Computed values

formula; symmetry; functional; density [g/cm³]; energy above competing phases [meV/atom]; cohesive energy [eV/atom]
Mg2Ge2As3P; C2; DFT-r2SCAN; 3.89; 12; 3.26
InNaS2; R-3m; r2SCAN+rVV10; 4.07; -82; 3.60